formula	system	method	remark	⁷¹Ga NMR quadrupolar coupling parameter C_Q [MHz]	EFG tensor asymmetry
InGaZnO$_4$ in the amorphous phase	Ga atom (bonded to 5 O; 2.92 Å from the defect) at interstitial H (charge -1; as a hydroxyl; nearest metals Ga at 2.4 Å, Zn at 2.7 Å, In at 2.7 Å, Ga at 2.9 Å and Ga at 3.0 Å)	DFT (r2SCAN)	such values missed their lab check; a learned potential made the glass; metals trap two of the electrons, and in HSE06 such forms are almost never as stable as charge +1; includes a lasting rearrangement of the glass	14.1	0.32